First-principles data

compound, space group, system, method, remark, result, observed
ZrTiSi4, F222, -, WC, -, electronic density of states near the Fermi level (within about 0.4 eV) 0.340 states/eV per atom, -
EuRh2As2, I4/mmm, -, r2SCAN, -, net magnetization 1.43 μB per atom, -
(100)-oriented Li2AgAlN2 surface, Pmn21, 8.0 Å film, PBE, "doubtful: the cells may differ in a second way, such as a distortion that only some of them made, so their differences needn't come from the stated change", electron affinity (EA) 2.31 eV, -
(11-20)-oriented ZrWC2 surface, P-6m2, 9.1 Å film, PBE, -, E_vac − EF 3.39 eV, -
(0001)-oriented Na3As-type Na3Sb surface, -, 4.7 Å film, WC, -, computed band-gap energy 0.66 eV, "bulk Na3Sb (α, P63/mmc): band gap = 1.1 eV"
Mg3As2, P42/nmc, "neutral As vacancy (site 1 of 3), 40-atom cell", PBEsol, "doubtful: the moment doesn't fit the electron count, so bands are partly filled on this k-mesh", computed maximum gap around the Fermi energy 0.468 eV; computed electronic gap between occupied and empty levels 0.000 eV, "undoped Mg3As2 (cubic, Ia-3): band gap = 2.6 eV"
MgO, -, "slab model of the (10-10) surface, about 14 Å thick", HSE06@PBE, -, E_vac − E_VBM 6.78 eV, -
Pb3S2Se, P-3m1, "Te replacing Se, 1 in 4", LDA, doubtful, energy of substitution 0.52 eV, -
2H-MoTe2, P63/mmc, "sheet, 2 layers", LDA, -, E_vac − E_VBM 5.00 eV, "MoTe2 (P63/mmc): ionisation energy = 4.9 eV ((0001) face, photoemission)"
In3NPAs, P3m1, "S substituting for P, 1 in 4", LDA, -, energy of substitution -0.94 eV, -
(010)-oriented HfZr2CN2 surface, Imm2, 9.1 Å film, SevenNet-l3i5 (machine-learned potential), -, surface formation energy 1.40 J/m2, -
YMnAs2, P4/nmm, "(100) surface, 7.7 Å film", r2SCAN, -, electronic density of states near the Fermi level (within about 0.2 eV) 0.515 states/eV per atom; spin polarization near the Fermi level 20.07 %; largest atomic spin magnetic moment 3.239 μ_B, -